Simulation summary

uncovered (100) face of copper, surface Cu atom (bonded to 8 Cu, and to Si of the adsorbate; level with the adsorbate-free surface's top heavy atom) beside reacted SiH2Cl2 (split into ClH2Si (on Cu) and Cl (on Cu)), surface coverage 0.99 nm⁻² by r2SCAN on r2SCAN+rVV10 geometries (remark: other products may be lower) => Bader charge on Cu in the ground state -0.15 e, q_Bader(Cu) with the core hole (hole charge included) 0.37 e